Calculated properties

- bare monoclinic ZrO2(-111), surface O atom (bonded to 3 Zr, and to Hf of the adsorbate; 0.3 Å below the adsorbate-free surface's top heavy atom) beside intact adsorbed HfI4, coverage 0.75 per nm²: r2SCAN+rVV10 minimum O–Zr bond length 2.12 Å, longest O–Zr bond 2.76 Å, O–Hf(ads) bond length 2.10 Å